Computed values

HSE12s gives a Cd substitutional on Mg (Cd_Mg) (next to 4 Ir, 4 Li and 6 Mg) in cubic IrLi2Mg in P-43m, #215 (substitution level 1/8) a density of electronic states g(E) within roughly 0.4 eV on either side of the Fermi level of 0.259 states/eV per atom.
SCAN0 gives monoclinic O8Sr2Zr3 in C2/m, #12 a theoretical largest energy gap near the Fermi level of 6.607 eV and a theoretical HOMO-LUMO gap of 6.607 eV.